First-principles data

PBEsol ΔSCF on r²SCAN+rVV10 geometries gives an Al atom (in CH3Al; bonded to C, and to O and 2 Ir of the surface) of reacted AlHMe2 (split into CH3Al (on Ir and O), H (on Ir) and CH3 (on O)) on (111) surface of iridium with 25% of its fcc hollows occupied by oxygen in a 2×2 superstructure (adsorbed at an areal density of 0.98/nm²) (remark: not checked against measurements; other products may be lower) a core-level Al 2p3/2 binding-energy shift (relative to Al bonded to H and 2 C in gaseous AlHMe2, after adding the adsorbate-free surface's work function) of -1.45 eV.

r²SCAN ΔSCF on r²SCAN+rVV10 geometries gives a surface Al atom (bonded to 5 O; 0.7 Å below the adsorbate-free surface's top heavy atom) beside reacted InMe3 (split into CH3In (on O) and 2 × CH3 (on Al)) on bare α-Al2O3(0001) (coverage 0.73 per nm²) (remark: its lab check passed, but had no case like this; other products may be lower) a binding energy offset of the aluminum 2p3/2 photoemission peak from the substrate's own peak of -0.15 eV, an initial-state component of the Al 2p3/2 binding energy shift with respect to the substrate line of -0.30 eV and an Al 2p3/2 final-state shift vs. the substrate line of 0.15 eV.

PBEsol ΔSCF on r²SCAN+rVV10 geometries gives a surface Al atom (bonded to 6 Ni and 3 Al, and to O of the adsorbate; level with the adsorbate-free surface's top heavy atom; one of 2 alike) beside reacted acetic acid (split into C2H3O (on Al and Ni) and OH (on Al and Ni)) on bare NiAl(110) (coverage 1.08 per nm²) (remark: its lab check passed, but had no case like this; other products may be lower) a binding energy offset of the aluminum 2p3/2 photoemission peak from the substrate's own peak of 0.39 eV.

RPBE ΔSCF on r²SCAN+rVV10 geometries gives a surface Al atom (bonded to 6 Ru and 2 Al, and to F of the adsorbate; 0.2 Å above the adsorbate-free surface's top heavy atom; one of 2 alike) beside intact adsorbed TiF4 on clean RuAl(110) (adsorbed at an areal density of 1.00/nm²) (remark: its lab check passed, but had no case like this) a binding energy offset of the aluminum 2p3/2 photoemission peak from the substrate's own peak of 0.72 eV.

RPBE ΔSCF on r²SCAN+rVV10 geometries predicts that an Al atom (bonded to 2 C and Cl) of gaseous chlorodimethylaluminium (AlMe2Cl) (isolated molecule) (remark: its lab check passed, but lacked some of these elements) has an aluminum 2p3/2 core-electron binding energy shift (ΔCEBE) from Al bonded to 3 Cl in gaseous AlCl$_3$ of -2.05 eV.

HSE06 ΔSCF on r²SCAN+rVV10 geometries predicts that a surface Al atom (bonded to 3 N, and to Cl of the adsorbate; level with the adsorbate-free surface's top heavy atom) beside reacted SiH2Cl2 (split into ClH2Si (on Al and N) and Cl (on Al)) on clean AlN(10$\bar{1}$0) (adsorbed at an areal density of 1.08/nm²) (remark: its lab check passed, but had no case like this; other products may be lower) has a binding energy offset of the aluminum 2p3/2 photoemission peak from the substrate's own peak of 1.28 eV.

HSE06 ΔSCF on r²SCAN+rVV10 geometries gives an Al atom (bonded to O and 2 C, and to O of the surface) of intact adsorbed AlMe2(OiPr) on OH-terminated amorphous SiO$_2$ (4.1 OH nm⁻²) (adsorbed at an areal density of 0.69/nm²) (remark: not checked against measurements; one small patch, and a learned potential made the glass; the surface is metastable, as it has a lower form; at best metastable, as a reacted form is lower) an Al 2p3/2 binding energy shift vs. gaseous dimethylaluminum isopropoxide (reference Al bonded to O and 2 C) of -0.29 eV.

RPBE ΔSCF on r²SCAN+rVV10 geometries gives an Al atom (in C4H10AlO; bonded to O and C, and to Co of the surface) of reacted AlMe2(OiPr) (split into C4H10AlO (on Co and Si) and CH3 (on Si)) on Si-terminated bare CoSi$_2$(111) surface (outermost trilayer Si-Co-Si) (adsorbed at an areal density of 0.91/nm²) (remark: not checked against measurements; other products may be lower) a core-level Al 2p3/2 binding-energy shift (relative to Al bonded to O and 2 C in gaseous AlMe2(OiPr), after adding the adsorbate-free surface's work function) of -0.99 eV.

PBEsol ΔSCF on r²SCAN+rVV10 geometries gives an Al atom (bonded to 2 C and Cl, and to 3 Mo of the surface) of intact adsorbed AlMe2Cl on bare Mo(110) (coverage 0.89 per nm²) (remark: not checked against measurements; at best metastable, as a reacted form is lower) a chemical shift of the aluminum 2p3/2 binding energy relative to aluminum bound to 2 C and Cl in vapour-phase dimethylaluminium chloride, after adding the work function that the surface has before adsorption of -2.88 eV.

HSE06 ΔSCF on r²SCAN+rVV10 geometries predicts that an Al atom (in C4H10AlO; bonded to O and C, and to 2 F of the surface) of reacted AlMe2(OiPr) (split into C4H10AlFO (with F from the slab, on F) and CH3 (on Si)) on β-Si3N4(0001) with 6.0 F and 6.0 NH per nm² (coverage 0.67 per nm²) (remark: not checked against measurements; other products may be lower) has an Al 2p3/2 binding energy shift vs. gaseous dimethylaluminum isopropoxide (reference Al bonded to O and 2 C) of -0.06 eV.

HSE06 ΔSCF on r²SCAN+rVV10 geometries gives an Al atom (in C2H6Al; bonded to 2 C, and to Cl of the surface) of reacted AlMe3 (split into C2H6AlCl (with Cl from the slab, with no bond to the surface) and CH3 (on Si)) on Si(100)-(2×1) with the dangling bond of every dimer atom saturated by one Cl (adsorbed at an areal density of 0.85/nm²) (remark: not checked against measurements; other products may be lower) a binding-energy shift ΔE$_B$ of the Al 2p3/2 level relative to Al with 3 C neighbors in gaseous Me3Al of 0.03 eV.

RPBE ΔSCF on r²SCAN+rVV10 geometries gives an Al atom (bonded to 3 O) of gaseous triisopropoxoaluminium (Al(OiPr)3) (single molecule in vacuum) (remark: its lab check passed, but lacked some of these elements) an aluminum 2p3/2 core-electron binding energy shift (ΔCEBE) from Al bonded to 3 Cl in gaseous AlCl$_3$ of -2.67 eV.